First-principles data

r2SCAN predicts that RhRu6 (C2/m, No. 12) has a volume of 13.6 Å³ per atom.
PBEsol gives Hf2MnCo3 (R-3m, No. 166) a volume of 13.2 Å³ per atom.